DFT results

We ran PBEsol on the (11-20) surface of GaAlP2 (P3m1) (3.8 Å film) and found that its E_vac − E_CBM is 3.89 eV.